- AgIr in P4/mmm: DFT-PBE (remark: doubtful: it includes the strain energy of another functional's geometry) energy of mixing from Ir and Ag in the Fm-3m structure 577.0 meV/atom
- AgIr3 in Pm-3m, No. 221: MACE-MPA-0 (machine-learned potential) energy of mixing from Ir and Ag in the Fm-3m structure 480.6 meV/atom